Simulation summary

crystal  symmetry  system  functional  remark  pair interaction energy (negative = attractive) [eV]
C16 Hf9 P2 Si9  Cm, monoclinic  middle pair  r²SCAN  doubtful  2.369